Simulation summary

WF6 on an amorphous SiO2 surface with an Si-CH3 density of 4.1 nm⁻², molecularly adsorbed at 0.69 per nm² by RPBE-D3//r2SCAN+rVV10 (remark: not checked against measurements; one small patch, and a learned potential made the glass) -> adsorption energy (negative if bound) -0.44 eV
Sn(NMe2)4 adsorbed on chlorinated monoclinic HfO2(-111), with 2.3 terminal Cl and 6.9 bridging Cl per nm², molecularly adsorbed at 0.76 per nm² by ωB97M-V//r2SCAN+rVV10 (remark: not checked against measurements) -> adsorption energy (negative if bound) -0.79 eV
AlEt3 adsorbed on fluorinated α-Al2O3(0001), with 15.3 bridging F per nm², coverage 0.73 per nm², intact by RPBE-D3//r2SCAN+rVV10 (remark: not checked against measurements; counts from the monomer, though the vapour can be largely dimers) -> adsorption energy (negative if bound) -0.57 eV
aniline adsorbed on bare Si(100), with buckled dimers (p(2×2)), molecularly adsorbed at 0.85 per nm² by RPA@PBEsol//r2SCAN+rVV10 (remark: this method missed its lab check) -> adsorption energy (negative if bound) -2.12 eV
adsorption system of AlCl3 on hydroxylated TiO2(001) (anatase), 4.7 terminal OH nm^-2, molecularly adsorbed at 0.78 per nm² by rev-vdW-DF2//r2SCAN+rVV10 (remark: not checked against measurements; the real surface's reconstruction is left out; counts from the monomer, though the vapour can be largely dimers) -> adsorption energy (negative if bound) -2.00 eV
HF adsorbed on Mo(110)-(2×1)-O with 0.5 ML O in threefold hollows, molecularly adsorbed at 0.89 per nm² by RPA@PBEsol//r2SCAN+rVV10 (remark: not checked against measurements; at best metastable, as a reacted form is lower in r2SCAN+rVV10) -> adsorption energy (negative if bound) -0.24 eV
TiBr4/Ge(100)-p(2×2), clean surface with buckled dimers, molecularly adsorbed at 0.78 per nm² by r2SCAN+rVV10 (remark: this method missed its lab check) -> adsorption energy (negative if bound) -1.45 eV
WCl5 on Ru(0001)-(1×1)-H with H in fcc hollow sites, molecularly adsorbed at 0.99 per nm² by rev-vdW-DF2 (remark: not checked against measurements) -> adsorption energy (negative if bound) -0.54 eV
CoH(PF3)4_ad on the mixed Co–Si termination of CoSi(100) already covered by Si adatoms at an areal density of 12.8 nm⁻², lateral cell area: 1.56 nm² by RPBE//rev-vdW-DF2 (remark: the same calculation in rev-vdW-DF2 missed its lab check on clean surfaces) -> adsorption energy E_ads (negative = bound) 0.28 eV, ΔE_ads relative to the clean surface (positive = weaker adsorption) -0.31 eV
N2O on the unpassivated (111) face of bixbyite-phase In2O3, molecularly adsorbed at 0.56 per nm² by rev-vdW-DF2//r2SCAN+rVV10 -> adsorption energy (negative if bound) -0.34 eV
NH3 adsorbed on the clean Ti(0001) surface, molecularly adsorbed at 0.84 per nm² by r2SCAN+rVV10 (remark: this method missed its lab check; the slab's magnetism is unchecked; the slab's magnetism is probably much exaggerated) -> adsorption energy (negative if bound) -1.00 eV
Ru(acac)3 adsorbed on β-Si3N4(0001) with 6.0 F and 6.0 NH per nm², molecularly adsorbed at 0.67 per nm² by ωB97M-V//r2SCAN+rVV10 (remark: not checked against measurements) -> adsorption energy (negative if bound) -0.80 eV
aniline adsorbed on hydroxylated hexagonal La2O3(0001), with 10.0 OH per nm², molecularly adsorbed at 0.83 per nm² by rev-vdW-DF2//r2SCAN+rVV10 (remark: not checked against measurements; one of several forms of this termination; the surface is metastable, as it has a lower form; a bond of the surface opens) -> adsorption energy (negative if bound) -0.92 eV